Computed values

Compound; Functional; Result
ZrSi2 (010) on a tetragonal MoO2 (100) substrate, coincidence cell 3; r2SCAN+rVV10; "work of separation 2.32 J/m²; shortest distance across 2.01 Å; contact potential -2.77 eV"
P63/mmc Sr(0001) on Fm-3m TaN(100); r2SCAN+rVV10; "work of separation 1.23 J/m²; shortest distance across 2.62 Å; contact potential -0.336 eV"
TiAl (001) on a Ti2C (100) substrate; r2SCAN+rVV10; "work of separation 3.54 J/m²; shortest distance across 2.13 Å; contact potential 0.777 eV"
Ba3V2O8 (0001) on a Ba3P2O8 (0001) substrate; r2SCAN+rVV10; "work of separation 1.31 J/m²; shortest distance across 2.82 Å; interface dipole -0.0150 eV"
RbTbSe2 (10-14) on a LaScO3 (111) substrate; r2SCAN+rVV10; "work of separation 1.07 J/m²; shortest distance across 2.23 Å; interface dipole 1.25 eV"
Ir2P (100) on a CuTe (001) substrate; r2SCAN+rVV10; "work of separation 2.31 J/m²; shortest distance across 2.55 Å; contact potential 0.365 eV"
AlAs (110) on a HgCdTe2 (100) [zincblende (110)] substrate; r2SCAN+rVV10; "work of separation 0.543 J/m²; shortest distance across 2.47 Å; interface dipole 0.201 eV"
tetragonal BaTiO3 (100) on a Cs2S3 (010) substrate; r2SCAN+rVV10; "work of separation 0.719 J/m²; shortest distance across 2.64 Å; interface dipole 2.60 eV"
Fm-3m Al(100) on Cmcm Nb2B3(010); r2SCAN+rVV10; "work of separation 3.86 J/m²; shortest distance across 2.51 Å; contact potential 0.274 eV"
GeS (001) on a monoclinic BiVO4 (010) substrate; r2SCAN+rVV10; "work of separation 0.356 J/m²; shortest distance across 2.00 Å; interface dipole -0.418 eV"
LaScO3 (100) on a CdTe (110) substrate; r2SCAN+rVV10; "work of separation 0.464 J/m²; shortest distance across 2.21 Å; interface dipole -0.920 eV"
interface between Ca (111) and Mo-terminated MoC (0001); r2SCAN+rVV10; "work of separation 2.06 J/m²; work of adhesion (at most twice the metal's surface energy) 1.12 J/m²; contact angle 0 degrees; spacing 2.80 Å"